DFT results

formula	space group	case	method	remark	result
4H-SiC	P63mc	Mg on Si's site next to Si on C's site, on the quasi-cubic site of C and the quasi-cubic site of Si, net spin 2 μB at charge +2 and 1 μB at charge +1, in a metastable form at charge +1	HSE	one charge is never the lowest (negative U); it has rearranged away from the named sites	mass-weighted lattice relaxation ΔQ between the +2 and +1 charge states 1.04 amu^½ Å; peak atomic displacement for the +2/+1 charge-state pair 0.09 Å
rutile (TiO$_{2}$)	-	Cu$_{\mathrm{Ti}}$, net spin 5 μB at charge +2 and 4 μB at charge +1, in a metastable form at charge +1	HISS	the same atoms are lower as another defect; depends on the cell's size	mass-weighted lattice relaxation ΔQ between the +2 and +1 charge states 2.94 amu^½ Å; peak atomic displacement for the +2/+1 charge-state pair 0.22 Å
InGaZnO4	P2/m	Sn on Ga's site next to a vacancy of In, with its cations ordered, on the In site with 6 O neighbours at a mean 2.19 Å, net spin 2 μB at charge +2 and 1 μB at charge +1	DD-r²SCAN	the same atoms are lower as another defect	mass-weighted lattice relaxation ΔQ between the +2 and +1 charge states 3.06 amu^½ Å; peak atomic displacement for the +2/+1 charge-state pair 0.20 Å
monoclinic Ga$_{2}$O$_{3}$	-	Os$_{\mathrm{Ga}}$, on the Ga site with 6 O neighbours at a mean 2.00 Å, net spin 2 μB at charge +1 and 1 μB at charge 0	r²SCAN	-	mass-weighted lattice relaxation ΔQ between the +1 and 0 charge states 1.25 amu^½ Å; peak atomic displacement for the +1/0 charge-state pair 0.09 Å